Simulation summary

Compound & Case & Method & Remark & Result \\
\hline
low-cristobalite SiO$_{2}$(101) (single-silanol coverage: 4.9 nm⁻²) & band of the Hf-O stretch of O bonded to C and Hf (mixed with the skeletal bend at O bonded to C and Hf; rock of CH3 bonded to C; the higher in wavenumber of 2 such; one mode per cell) at the reacting site after the step O-H* + Hf(OEt)4 → O-Hf(OEt)3* + EtOH, in-plane cell area of 1.6 nm² & r2SCAN+rVV10 & such values missed their lab check in r2SCAN+rVV10; the product may have lower forms & harmonic wavenumber 554 cm-1; harmonic wavenumber with D in place of H 503 cm-1 \\
amorphous Si3N4 with 4.3 NH2 and 4.3 NH per nm² & band of the antisymmetric N-H stretch of weakly hydrogen-bonded NH2 bonded to Hf and Si (one mode per cell) at the reacting site after the step N-H* + HfCl4 → N-HfCl3* + HCl, 1.2 nm² cell & rev-vdW-DF2 & such values missed their lab check in r2SCAN+rVV10; one small patch, and a learned potential made the glass; the product may have lower forms & harmonic wavenumber 3427 cm-1 \\
Si(100)-(2×1) with 0.5 ML NH$_{2}$ and 0.5 ML H (one of each on every dimer, NH$_{2}$ all on one side of the row) & band of the wag of NH2 bonded to Si (4 modes per cell), in-plane cell area of 1.2 nm² & r2SCAN+rVV10 & - & harmonic wavenumber (intensity-weighted mean) 528 cm-1; harmonic wavenumber with D in place of H 428 cm-1 \\